Computed values

TiWC₂ (P31m)
functional: HSE06
elastic constant C33: 530.9 GPa
elastic constant C44: 112.5 GPa
Poisson's ratio (Hill average): 0.336
longitudinal speed of sound in a polycrystal: 6.388 km/s
transverse speed of sound in a polycrystal: 3.176 km/s
elastic Debye temperature: 475.9 K

CsIn4I5 (I4/m)
functional: PBEsol
volume: 42.6 Å³/atom

Sb₂SnSe₅ (P1)
functional: HSE06+D3(BJ)
calculated smallest direct gap: 1.903 eV

Mg₂BaAs₂O₈ (R3̄)
functional: r2SCAN
volume: 13.0 Å³/atom

BaMg₂AsBi (P3m1)
functional: r2SCAN
volume: 30.5 Å³/atom

Zn₃AuNi₂ (P4/mmm)
functional: r2SCAN
density: 10.89 g/cm³
mean distance to the nearest neighbour: 2.529 Å
lattice constant a: 2.749 Å
lattice constant c: 10.30 Å
mean distance from the Zn site to its first shell of neighbours: 2.694 Å

Li₂AgPS₄ (I4̄2m), +6.75% [100]/[001] shear strain
functional: PBEsol
remark: without LO-TO splitting
highest zone-center phonon frequency: 525 cm-1

HfW2C3 (P-3m1)
functional: WC
density of states within about 0.2 eV of the Fermi level: 0.450 states/eV per atom